| formula | space group | system | method | remark | result |
|---|---|---|---|---|---|
| polar Pca2₁ ZrO$_{2}$ containing Pr on 6.25% of cation sites together with compensating O-site vacancies on 1.56% of O sites | - | 0 GPa, Zr$_{30}$Pr$_{2}$O$_{63}$ quasirandom supercell, single configuration | r2SCAN | not checked against measurements | unit-cell dimension a 5.313 angstrom; lattice parameter b 5.097 angstrom; cell parameter c 5.138 angstrom |
| thermal ALD of RuSi on Ru/Si-terminated CsCl-type RuSi(110) from Ru(EtCp)2, then Si2H6 | - | doses: 10 Pa for 2 s then 100 Pa for 10 s, with 5 s purges | a mean-field microkinetic model on r2SCAN+rVV10//rev-vdW-DF2 (worse than guessing on published processes) | this model missed its lab check; growth from the precursor alone may be false; the model has no sink for the precursor's carbon, so any that stays limits growth; no growth of RuSi, with solid SiC favoured; that may be false, as this functional puts deposition too far uphill | net Ru GPC at 100 °C 0.00 atoms/nm²; net Si GPC at 100 °C 0.00 atoms/nm²; net Ru GPC at 200 °C 0.00 atoms/nm²; net Si GPC at 200 °C 0.00 atoms/nm²; net Ru GPC at 300 °C 0.00 atoms/nm²; net Si GPC at 300 °C 0.00 atoms/nm² |
| adsorbate reaction BCl* + H* ⟶ HCl* + B* on the (110) surface of molybdenum | - | - | rev-vdW-DF2 | not checked against measurements | reaction energy relative to isolated adsorbed species, without coadsorbate interactions 1.78 eV |
| SiC* → C* + Si* on Al/Ir-terminated IrAl(110) | - | - | rev-vdW-DF2 | this method missed its lab check | barrier height from the adsorbed reactant to the transition state 0.51 eV |
| CCHCHCC(a) → CHCC(a) + CHC(a), CoAl(110), Al/Co termination | - | - | harmonic transition-state theory on rev-vdW-DF2 | this method missed its lab check on barriers | log10 of the forward rate coefficient in s⁻¹ at 200 °C -4.4; log10 of the forward rate coefficient in s⁻¹ at 300 °C -1.4; log10 of the forward rate coefficient in s⁻¹ at 400 °C 0.7; 300 °C reverse rate constant per site at unit coverages, log10(k/s⁻¹) 7.3 |
| antipolar orthorhombic (Pbca) Hf$_{0.5}$Zr$_{0.5}$O$_{2}$ doped with 6.25 cat.% Al, charge-compensated by oxygen vacancies on 1.56% of the O sites | - | -3% biaxial strain relative to the polar phase's (001) plane, lowest-energy orientation for this phase, one Hf$_{15}$Zr$_{15}$Al$_{2}$O$_{63}$ SQS cell | HSE06 on r2SCAN+rVV10 geometries | not checked against measurements | computed VBM–CBM gap (counting any defect levels) 5.27 eV |
| Bi ad-cluster of 5 atoms on Ru(0001) | - | most stable cluster geometry obtained, surface reaction not included | PBEsol | the same calculation in r2SCAN+rVV10 missed its lab check | energy gain per atom on clustering of isolated adatoms (positive if clustering is favourable) 0.04 eV; binding energy per atom relative to free atoms (positive = bound) 4.61 eV; energy required to break up into separate 3- and 2-atom clusters on the surface -0.14 eV |
| gas-phase reaction [ZnCl(OEt)]2 → 2 ZnCl(OEt) | - | - | a collision-limit estimate on r2SCAN-D4//PBE0-D3(BJ) | not checked against measurements | upper limit of log10 k∞ (k∞ in s⁻¹) at 200 °C -0.7; upper limit of log10 k∞ (k∞ in s⁻¹) at 300 °C 2.9; upper limit of log10 k∞ (k∞ in s⁻¹) at 400 °C 5.4 |
| amorphous indium gallium zinc oxide with an atomic ratio of In:Ga:Zn = 1:1:4 | - | O atom (bonded to 4 Zn; 2.90 Å from the defect) at an O vacancy (charge +2; the missing O was bonded to 1 In and 3 Zn; nearest metals Zn at 2.4 Å, Zn at 2.4 Å, Zn at 2.4 Å, In at 2.6 Å and Zn at 3.1 Å) | LAK on r2SCAN geometries | such values missed their lab check; a learned potential made the glass; includes a lasting rearrangement of the glass | NQCC C_Q for ¹⁷O 3.67 MHz |
| a free-standing (100) film of 2 cation layers cut from polar orthorhombic (Pca21) HfO2 | - | polar axis c, with 2 H2O taken up on each face per 25 Å² cell | r2SCAN on r2SCAN+rVV10 geometries | the same calculation in r2SCAN+rVV10 missed its lab check; rough, as the bare film leaves this phase | reaction energy per H$_{2}$O taken up by the bare film (negative if exothermic) -1.244 eV |
| an isolated pair of neutral Ge and Au atoms | - | lowest electronic state found, relative to the separate atoms | scalar-relativistic ωB97M-V | not checked against measurements | E$_{int}$ at R = 0.35 Å 8715.8 eV; E$_{int}$ at R = 0.4 Å 5976.4 eV; E$_{int}$ at R = 0.45 Å 4222.5 eV; E$_{int}$ at R = 0.5 Å 3024.0 eV; E$_{int}$ at R = 0.6 Å 1585.3 eV; E$_{int}$ at R = 0.7 Å 887.2 eV |
| removal of one neutral chlorine atom from gaseous Hf(SiH$_{3}$)Cl$_{3}$⁻ to leave Hf(SiH$_{3}$)Cl$_{2}$⁻ | - | - | ωB97M-V//ωB97X-D3(BJ) | not checked against measurements; a ground state's spin is unsure | 0 K dissociation energy 5.48 eV |
| Rh(110) with one Rh atom 4.0 Å below the surface replaced by Hf | - | - | rev-vdW-DF2 | this method missed its lab check on pure metals | E$_{sub}$ (Hf replacing Rh, solid Hf and Rh as references) -2.64 eV; impurity segregation energy, E(this site) − E(same site type 5.2 Å deep) -0.14 eV |
| isolated neutral V–Rb diatomic system | - | lowest state found, classical two-body scattering using the repulsive portion of V(R), COM collision energy | scalar-relativistic ωB97M-V | not checked against measurements | σ$_{m}$ at 100 eV 4.11 Å²; σ$_{m}$ at 300 eV 2.49 Å²; σ$_{m}$ at 1000 eV 1.29 Å²; σ$_{m}$ at 3000 eV 0.627 Å² |
| Rh_3/TiN(100) (clean surface) | - | energetically preferred 3D or upright adsorption geometry | r2SCAN+rVV10 | - | r$_{min}$(Rh-Rh) within the cluster 2.45 angstrom; minimum distance to surface N atoms 1.96 angstrom; sum of the Bader charges of the cluster atoms -1.03 e; total Hirshfeld spin moment of the cluster 1.4 μ_B; E$_{adh}$ (vs. isolated cluster at its as-adsorbed geometry, positive if bound) 6.52 eV |
| aqueous etch step in which H2O, aided by ethylenediamine (en), breaks the Si-Ge bond of the SiGe model cluster Si(GeH$_{3}$)(OH)$_{2}$-GeH$_{3}$ | - | microsolvated by 3 extra waters, 1 mol/L etchant, associative route | ωB97M-V/SMD//B3LYP-D4 | this method missed its lab check; the change with temperature is unreliable; ωB97M-V's barriers for Ge and SiGe are far above those from measured etch rates | Gibbs energy of activation at 80 °C taken as the largest increase from the reactants or any preceding minimum 51.3 kJ mol⁻¹; log10 of the Eyring rate constant per bond (s⁻¹) at 80 °C and 1 M etchant 5.3 |
| H-terminated Si(111) (one H per surface Si atom) | - | etch step (*Si)3Si• + CH3F(g) → (*Si)3SiF + CH3(g) (the dangling bond taking F from CH3F), cell area 1.15 nm² | rev-vdW-DF2//r2SCAN+rVV10 | not checked against measurements | energy change on adsorption of the intact reactant (negative if bound) -0.15 eV; ΔE$_{rxn}$ with reactants and products at infinite separation -0.78 eV; reaction energy from separated reactants to adsorbed products -0.89 eV; E$_{des}$ of the gaseous product 0.12 eV |
| CH$_{3}$CHC adspecies on the Al termination of Al$_{3}$Ti(110) | - | - | rev-vdW-DF2 | - | net Bader charge of the adsorbate -1.70 e; adsorbate-induced work function change, one adsorbate per 1.4 nm² -0.23 eV; top harmonic vibrational frequency of the adsorbed species 2996 cm-1 |
| amorphous InGaZnO4 of low density (5.24 g/cm³) | - | O atom (bonded to 1 In, 1 Ga and 1 Zn; 2.15 Å from the defect) at interstitial H (charge -1; as a hydroxyl; nearest metals In at 2.5 Å, In at 2.7 Å, Zn at 2.8 Å, In at 2.8 Å and In at 3.1 Å) | r2SCAN | not checked against measurements; a learned potential made the glass; metals trap two of the electrons, and in HSE06 such forms are almost never as stable as charge +1; includes a lasting rearrangement of the glass; without the cell's charged background, about 0.2 eV higher per unit of positive charge; with the core hole its sign may differ | initial-state O 1s core-level binding energy shift relative to the O average in the defect-free film -0.10 eV; O 1s BE shift (initial state only, same atom, defective minus pristine) -0.49 eV |
| theta-Al$_{2}$O$_{3}$ | - | aluminum monovacancy, charge 0, spin 3/2, on the Al site with 4 O at a mean 1.77 Å, about C2 symmetry, nucleus: Al with 6 O at 1.86 to 2.03 Å, 4.35 Å from the atom with the most spin, mean of 2 alike | DD-PBE0 on HSE06 geometries | the ground state is unsure | e²qQ/h of ²⁷Al -5.25 MHz; atomic spin population (Voronoi partitioning) -0.003 electrons |
| an O vacancy with added H near the interface of amorphous Al2O3 on amorphous InGa3Zn2O8 | - | 0.7 Å into the amorphous Al2O3 from interface 1 | HSE06 | one site in one model | net spin moment, q = +1 0.00 μ_B; nearest-neighbor distance of the H atom, to Al, charge state +1 1.682 angstrom; IAO charge of the H atom, charge state +1 -0.25 e |
| Cl substituting for Si at the symmetric Σ3 [1$\bar{1}$0] tilt grain boundary with (112) boundary plane in fluorite CoSi$_{2}$ | - | Si-site substitution at the site of greatest compression, GB area per solute 1.04 nm² | r2SCAN | not checked against measurements | impurity segregation energy with respect to a substitutional lattice site in bulk CoSi$_{2}$ (negative if bound) -0.42 eV |
| gaseous Mo(NH2)2 | - | name: diamidomolybdenum | ωB97M-V//ωB97X-D3(BJ) | - | Mo-centred 5s character of the orbital holding the additional electron in the structurally relaxed anion 69 %; Mo-centred 4d character of the orbital holding the additional electron in the structurally relaxed anion 24 %; fraction of the relaxed anion's excess-electron orbital outside the occupied free-atom shells 5 %; root-mean-square radius of the excess electron's orbital at the optimized anion geometry 2.6 angstrom |
| Re | P6$_{3}$/mmc | H$_{\mathrm{i}}$ diffusion, w/o tunneling, ∥ [001] (fastest axis), P_H$_{2}$ = 1 bar, hypothetical dilute solid solution with no compound formed | r2SCAN+rVV10 + harmonic transition-state theory on rescaled r2SCAN geometries and vibrations | the same calculation in r2SCAN missed its lab check on activation energies | log10 permeability in atoms/(m·s) at 100 °C 10.7; log10 permeability in atoms/(m·s) at 400 °C 14.5; log10 permeability in atoms/(m·s) at 800 °C 16.2 |